First-principles data

Crystal; Symmetry; Case; Method; Remark; Result
rhombohedral As2CaTa; No. 166; phosphorus at the arsenic position, 1-in-14 replacement; HSE06 hybrid DFT; doubtful: it includes the strain energy of another functional's geometry; substitution energy -0.43 eV
GaNbO4; C2/m; Pb substituting for Ga, 1 in 6; r2SCAN0; -; "computed widest gap near the Fermi level 2.584 eV; computed gap between filled and empty levels 2.130 eV; net spin moment of the cell 1 μB; largest spin moment on one atom 0.213 μB"
tetragonal CaNiSi3 (100) surface; No. 107; t_film = 4.0 Å; HSE12s; doubtful; density of states within about 0.2 eV of the Fermi level 0.396 states/eV per atom
Sr2ScRuO6; R-3; neutral Li interstitial, 30-atom cell, from the pure elements; vdW-DF-C09; "not the ground state; doubtful: it includes the strain energy of another functional's geometry"; formation energy -0.53 eV
tetragonal N2OZr2 (100) surface; No. 139; t_film = 12.0 Å; r2SCAN meta-GGA; -; ionization energy 4.87 eV
TiNi2Si6; P-3m1; (10-10) surface, 12.8 Å film; HSE06 hybrid DFT; -; computed band gap 0.00 eV
orthorhombic GeRhY (110) surface; No. 62; t_film = 9.1 Å; DFT-LDA; doubtful: the cells may differ in a second way, such as a distortion that only some of them made, so their differences needn't come from the stated change; density of states within about 0.2 eV of the Fermi level 0.753 states/eV per atom
tetragonal Al2CoNi2 (001) surface; No. 139; t_film = 14.4 Å; r2SCAN+rVV10; -; work function 4.85 eV
alpha-PbO2-type germania; -; lead at the germanium position, 1-in-8 replacement; r2SCAN+rVV10; -; substitution energy 3.62 eV
tetragonal Al3GaPt4Sr2; No. 115; neutral vacant aluminum site (5-fold site), 30-atom simulation cell, with respect to the elemental phases; r2SCAN meta-GGA; -; formation energy 2.24 eV
triclinic CsHg; No. 2; -; DFT-LDA; doubtful: it includes the strain energy of another functional's geometry; formation energy -0.23 eV per atom
monoclinic AgGaSr2; No. 11; neutral vacant strontium site (next to 4 Ag and 3 Ga), supercell of 32 atoms; r2SCAN meta-GGA; -; density of states within about 0.4 eV of the Fermi level 0.683 states/eV per atom
cubic AgAuSn; No. 216; neutral gold antisite on the tin site, 24-atom simulation cell, with respect to the elemental phases; DFT (PBEsol); -; formation energy 1.10 eV
orthorhombic STe3Zn4; No. 38; selenium at the tellurium position (site 1 of 2), 1-in-12 replacement; DFT (PBEsol); -; substitution energy -0.53 eV
La4GaSn3; Pmm2; Pb substituting for Ga, 1 in 4; PET-MAD-S 1.6 (machine-learned potential); -; substitution energy -0.21 eV
rhombohedral Co4Ga3Zn (11-20) surface; No. 166; t_film = 6.0 Å; HISS; doubtful: it includes the strain energy of another functional's geometry; surface energy -0.18 J/m²
tetragonal Ag3PdSc4; No. 123; -; HSE06 hybrid DFT; -; density of states within about 0.2 eV of the Fermi level 0.628 states/eV per atom
triclinic F3Ge3O4P; No. 1; neutral vacant oxygen site (site 2 of 4), supercell of 33 atoms; HSE06 hybrid DFT; -; "computed widest gap near the Fermi level 4.561 eV; computed gap between filled and empty levels 4.561 eV"
rhombohedral Ge4NiPd2; No. 166; -; DFT (PBEsol); -; density of states within about 0.2 eV of the Fermi level 0.390 states/eV per atom
Fe2Pt2Ni3; I4/mmm; Ir substituting for Pt, 1 in 10; r2SCAN meta-GGA; -; "density of states within about 0.4 eV of the Fermi level 0.956 states/eV per atom; spin polarisation near the Fermi level -62.11 %; net spin moment of the cell 45.5 μB; largest spin moment on one atom 3.176 μB"
MgYAu4Zn2; R-3m; (11-20) surface, 6.7 Å film; r2SCAN meta-GGA; -; work function 4.17 eV
rhombohedral Al2N6NbW3; No. 146; -; DFT-LDA; -; density of states within about 0.4 eV of the Fermi level 0.413 states/eV per atom
Zr6BI12; R-3; neutral Zr-on-I antisite (3-fold site), 38-atom cell, from the pure elements; BEEF-vdW; doubtful: it includes the strain energy of another functional's geometry; formation energy 4.84 eV
monoclinic GaIn6Sb7; No. 12; mercury at the indium position (site 1 of 3), 1-in-18 replacement; r2SCAN meta-GGA; -; substitution energy 0.43 eV